First-principles data

At the r2SCAN level, CuAlF₆ (copper aluminum fluoride) (No. 148) shows a √⟨u²⟩ per Cartesian component for Cu at 0 K of 0.035 Å, a √⟨u²⟩ per Cartesian component for Al at 0 K of 0.043 Å and a √⟨u²⟩ per Cartesian component for F at 0 K of 0.058 Å. According to r2SCAN, Ba₃LaIrO₆ (barium lanthanum iridium oxide) (No. 167) (T/K = 300) has a frequency below which phonons contribute 50% of κ_L in 100 nm grains of 64 cm⁻¹ and a frequency below which phonons contribute 90% of κ_L in 100 nm grains of 148 cm⁻¹.